r2SCAN+rVV10 gives Mo at an interstitial site in stibnite Sb2S3 [Pnma] (remark: this charge state isn't settled) a Bader charge of the Mo atom in charge state +6 of 1.58 e, a Bader charge of the Mo atom in charge state +4 of 1.44 e, a Bader charge of the Mo atom in charge state +3 of 1.31 e, a Bader charge of the Mo atom in charge state -1 of 1.01 e, a Bader charge of the Mo atom in charge state -2 of 0.91 e and a Bader charge of the Mo atom in charge state -3 of 0.76 e.